ωB97M-V/SMD//B3LYP-D4 run on the second intermediate in the aqueous cleavage of the Si-Si bond of Si(OH)3-SiH3 (a cluster model of silicon) by OH⁻, 2 further explicit waters, etchant at 1 mol/L, associative path; at this point: with the bond broken and a new group on the center finished: intrinsic atomic orbital charge on the central Si = 1.94 e, intrinsic atomic orbital charge on the leaving Si = -0.27 e
ωB97M-V/SMD//B3LYP-D4 run on third transition state in the aqueous cleavage of the Si-Si bond of Si(SiH3)(SnH3)(OH)-SiH3 (a cluster model of SiGeSn) by OH⁻, 3 further explicit waters, etchant at 1 mol/L, associative path; at this point: H transfer finished: intrinsic atomic orbital charge on the central Si = 1.02 e, intrinsic atomic orbital charge on the leaving Si = -0.05 e
ωB97M-V/SMD//B3LYP-D4 run on the second intermediate in the aqueous cleavage of the Si-Ge bond of SiH2(OH)-GeH3 (a cluster model of SiGe) by water, 3 further explicit waters, in pure water, associative path; at this point: with the bond broken and a new group on the center finished: intrinsic atomic orbital charge on the central Si = 1.40 e, intrinsic atomic orbital charge on the leaving Ge = -0.28 e
ωB97M-V/SMD//B3LYP-D4 run on the third transition state in the aqueous cleavage of the Si-Ge bond of Si(OSiH3)2(GeH3)-GeH3 (a cluster model of SiGe under its native oxide) by OH⁻, 3 further explicit waters, etchant at 1 mol/L, associative path; at this point: H transfer finished: intrinsic atomic orbital charge on the central Si = 1.53 e, intrinsic atomic orbital charge on the leaving Ge = -0.13 e
ωB97M-V/SMD//B3LYP-D4 run on third transition state in the aqueous cleavage of the Si-Si bond of Si(OH)3-SiH3 (a cluster model of silicon) by OH⁻, no further explicit waters, etchant at 1 mol/L, associative path; at this point: H transfer finished: intrinsic atomic orbital charge on the central Si = 1.91 e, intrinsic atomic orbital charge on the leaving Si = -0.03 e
ωB97M-V/SMD//B3LYP-D4 run on third transition state in the aqueous cleavage of the Si-Si bond of Si(GeH3)(SiH3)(OH)-SiH3 (a cluster model of SiGe) by F⁻, 3 further explicit waters, etchant at 1 mol/L, associative path; at this point: H transfer finished: intrinsic atomic orbital charge on the central Si = 1.14 e, intrinsic atomic orbital charge on the leaving Si = -0.08 e
ωB97M-V/SMD//B3LYP-D4 run on third transition state in the aqueous cleavage of the Si-Si bond of SiH(GeH3)2-SiH3 (a cluster model of SiGe) by HF2⁻, 3 further explicit waters, etchant at 1 mol/L, associative path; at this point: 2 H transfers finished: intrinsic atomic orbital charge on the central Si = 0.79 e, intrinsic atomic orbital charge on the leaving Si = -0.18 e
ωB97M-V/SMD//B3LYP-D4 run on the third transition state in the aqueous cleavage of the Si-H bond of Si-H at a corner of a ten-atom cage cut from silicon and capped with H, as on a (111) face (a cluster model of silicon) by F⁻, 3 further explicit waters, etchant at 1 mol/L, associative path; at this point: 2 H transfers finished: intrinsic atomic orbital charge on the central Si = 0.59 e, intrinsic atomic orbital charge on the leaving H = -0.40 e
ωB97M-V/SMD//B3LYP-D4 run on second intermediate in the aqueous cleavage of the Si-Si bond of SiH(GeH3)2-SiH3 (a cluster model of SiGe) by OH⁻, 3 further explicit waters, etchant at 1 mol/L, associative path; at this point: with the bond broken and a new group on the center finished: intrinsic atomic orbital charge on the central Si = 0.73 e, intrinsic atomic orbital charge on the leaving Si = -0.23 e, Si-O Wiberg bond order (new bond) = 0.75
ωB97M-V/SMD//B3LYP-D4 run on intermediate in the aqueous cleavage of the Si-Si bond of SiH2(OH)-Si(SiH3)2GeH3 (a cluster model of SiGe) by water, 3 further explicit waters, in pure water, direct path with no adduct; at this point: with the bond broken and a new group on the center finished: intrinsic atomic orbital charge on the central Si = 1.36 e, intrinsic atomic orbital charge on the leaving Si = -0.47 e
ωB97M-V/SMD//B3LYP-D4 run on the second intermediate in the aqueous cleavage of the Si-Si bond of SiH2(OH)-Si(GeH3)3 (a cluster model of SiGe) by HF, 3 further explicit waters, etchant at 1 mol/L, associative path; at this point: with the bond broken and a new group on the center finished: intrinsic atomic orbital charge on the central Si = 1.43 e, intrinsic atomic orbital charge on the leaving Si = -0.35 e, Si-F Wiberg bond order (new bond) = 0.59
ωB97M-V/SMD//B3LYP-D4 run on the intermediate in the aqueous cleavage of the Si-C bond of Si(OH)3-CH3 (a cluster model of a low-k organosilicate) by H3PO4, 3 further explicit waters, etchant at 1 mol/L, dissociative path; at this point: with the bond broken and nothing in its place finished: intrinsic atomic orbital charge on the central Si = 1.95 e, intrinsic atomic orbital charge on the leaving C = -0.67 e
ωB97M-V/SMD//B3LYP-D4 run on the second intermediate in the aqueous cleavage of the Si-Si bond of SiH(OH)-SiH2 in the ring SiH(OH)(SiH2)4 (a cluster model of amorphous silicon) by HF2⁻, 3 further explicit waters, etchant at 1 mol/L, associative path; at this point: with the bond broken and a new group on the center finished: intrinsic atomic orbital charge on the central Si = 1.28 e, intrinsic atomic orbital charge on the leaving Si = -0.34 e, Si-F Wiberg bond order (new bond) = 0.60
ωB97M-V/SMD//B3LYP-D4 run on second transition state in the aqueous cleavage of the Si-C bond of Si(OH)3-CH2SiH3 (a cluster model of SiC or SiCO) by HF, 2 further explicit waters, etchant at 1 mol/L, dissociative path; at this point: Si-F forms and 2 H transfers finished: intrinsic atomic orbital charge on the central Si = 1.85 e, intrinsic atomic orbital charge on the leaving C = -0.89 e, Si-F Wiberg bond order (forming bond) = 0.08
ωB97M-V/SMD//B3LYP-D4 run on fourth transition state in the aqueous cleavage of the Si-N bond of SiF3-N(SiH3)2 (a cluster model of silicon nitride) by HF with HCl, 3 further explicit waters, etchant at 1 mol/L, its parts already together, associative path; at this point: Si-N breaks finished: intrinsic atomic orbital charge on the central Si = 2.08 e, intrinsic atomic orbital charge on the leaving N = -1.19 e
ωB97M-V/SMD//B3LYP-D4 run on third intermediate in the aqueous cleavage of the Si-Si bond of Si(OSiH3)3-SiH3 (a cluster model of silicon under its native oxide) by water, 3 further explicit waters, in pure water, associative path; at this point: with the bond broken and a new group on the center finished: intrinsic atomic orbital charge on the central Si = 1.93 e, intrinsic atomic orbital charge on the leaving Si = -0.21 e